Computed values

HSE06 hybrid DFT gives a neutral C vacancy (site 3 of 4) in Zr6TiC7 [R-3m] (42-atom cell) a density of states within about 0.4 eV of the Fermi energy of 0.109 states/eV per atom.
r2SCAN meta-GGA predicts that an In2Al(001) slab [C2/c, #15] (13.3 Å slab) has a density of states within about 0.2 eV of the Fermi energy of 0.425 states/eV per atom.
DFT (PBEsol) gives a Mg2Au9(001) slab [C2/m, #12] (6.2 Å slab) a work function φ of 5.0 eV.
PET-OMat-S (machine-learned potential) gives a Ga-for-Mg substitution (site 3 of 3) in Mg5Ag6Al [C2/m, #12] (1 out of 10) a substitutional energy of 0.4 eV.